| Formula | Case | Method | Remark | Absolute height of the 1st of 3 peaks in the oxygen K-edge absorption spectrum [Mb] | Cross section at the 2nd of 3 maxima in the O K-edge NEXAFS [Mb] | O K-edge NEXAFS cross section at the 3rd of 3 maxima [Mb] |
|---|---|---|---|---|---|---|
| InGaZnO4 quenched into the amorphous state at 270 K ps⁻¹ | O atom (neighbours Zn at 1.90 Å (which has 4 O), Zn at 1.97 Å (4 O), Zn at 2.01 Å (4 O), In at 2.27 Å (6 O)), sample 3, generated by quenching, no defect introduced, smeared by 1 eV, energy axis anchored to the peak position measured for ZnO | LAK with a full core hole on r2SCAN geometries | not checked against measurements; a learned potential made the glass | 1.09 | 0.77 | 0.36 |